DFT results

orthorhombic AuK2P (space group Cmcm, no. 63) was studied in r²SCAN+rVV10, where its static permittivity equals 11.1.